DFT results

TaNi$_6$Al in P6$_3$/mmc, interstitial Cl ($\mathrm{Cl_{i}}$) / r2SCAN meta-GGA / binding energy of a single interstitial Cl atom: -5.15 eV / volume change on inserting one Cl atom: 20.7 Å^3 / Δμ$_{tot}$ of the cell upon incorporation of a single Cl atom: 0.00 μ_B
Mn3GaN in Pm-3m / r2SCAN meta-GGA / largest local moment: 3.14 μ_B / volume magnetization μ$_{0M}$: 0.64 T / magnitude of the spin polarisation of the Fermi-level density of states: 14 % / magnetic energy difference ΔE = E$_{other}$ − E$_{FM}$ (lowest-energy other order): -108 meV per magnetic atom [experiment: ordered moment = 2.34 μB (cubic, for Mn, 4.2 K)]
Ba3Ru2O9 in R-3m, (01-12) surface / r2SCAN meta-GGA / vacuum work function: 4.17 eV
Ga2GeS in I-42d / a calculation of effective masses (r2SCAN on HSE06's structure, without spin-orbit coupling) / average hole effective mass: 0.76 m_0 / m$_h$* along the lightest direction: 0.68 m_0 / hole effective mass in the heaviest direction: 0.81 m_0 / hole density-of-states effective mass: 1.66 m_0 / vertical energy spacing from the valence band edge to the next band below: 0.11 eV / smallest energy separation to the next band among states near the valence band maximum: 0.02 eV
tungsten digermanide (WGe$_2$) in Pnma / r2SCAN meta-GGA / formation energy: 0.07 eV per atom
Mg$_2$ZnO$_3$ in P$\bar{3}$m1 / r2SCANh / computed min. direct gap: 4.99 eV / mass per unit volume: 4.79 g cm⁻³ / energy relative to competing phases: 33 meV atom⁻¹
La$_3$Co$_2$Al$_3$ in Cmcm / r2SCAN meta-GGA / mean energy for a set of vacant lattice sites: 0.84 eV
PtCuAl$_4$ in P4/mmm / r2SCAN meta-GGA / rms Fermi velocity: 10.33 10⁵ m/s / plasma frequency ω$_p$ along a: 7.71 eV / intraband plasma frequency for b-axis polarisation: 7.71 eV / unscreened plasma frequency along c: 6.87 eV
Ta$_4$CN in C2/m, (100) surface plane, slab: large / the study of adsorption in BEEF-vdW (on RPBE's structures) / σ$_{BEEF}$-vdW(ΔE$_{ads}$(O)): 0.32 eV
Sc5Se4S in I4/m / r2SCAN+rVV10 / bulk modulus B: 90 GPa
TiSn$_{24}$Ge$_7$O$_{40}$ in P1 / r2SCANh / magnetic moment per atom: 0.00 Bohr magnetons per atom
CuMnO$_2$ in C2/m / r2SCAN+U+rVV10 / shear modulus of elasticity: 43 GPa / elastic modulus (E): 117 GPa
LaSeS in P2$_1$/c, (11$\bar{2}$) surface plane / r2SCAN meta-GGA / surface energy σ: 0.60 J m⁻²
Ti$_5$Si$_4$ in P4$_1$2$_1$2, (100) surface plane / DFT (PBEsol) / vacuum work function: 4.24 eV
triclinic Ba5BiIr4O18 in P1 / DFT (PBEsol) / cell volume per atom: 15.7 Å^3/atom
C40 TaSi2 in P6422, dilute Co solute / r2SCAN meta-GGA / solution energy of Co on the Si site: 0.86 eV / enthalpy of solution of Co substituting for Si at the solubility limit: 1.73 eV / volume change per Co atom substituting for Si: 0.6 Å^3 / Co_Si–vacancy binding energy: -0.31 eV